- In2SSe (100) in P2/m, monoclinic, 13.9 Å film: hybrid DFT (HSE06) (remark: doubtful: it includes the strain energy of another functional's geometry) surface energy γ 0.8 J/m2